Calculated properties

Formula  Space group  Case  Functional  Lowest optical phonon at the zone centre (negative if imaginary) [cm⁻¹]
B2 NiAl  Pm-3m  +0.75% biaxial strain in the (001) plane  EAM (force field)  319.5
trigonal Cu$_2$MgSiO$_4$  P$\bar{3}$m1, #164  -  SevenNet-l3i5 (machine-learned potential)  59.50